Measurements on SnO2 (P42/mnm) find a = 4.737, c = 3.186 Å (rutile, low temperature). At the PBEsol level, SnO2 (P42/mnm) (rutile-type structure) shows a lattice constant a of 4.769 Å and a cell length c of 3.211 Å.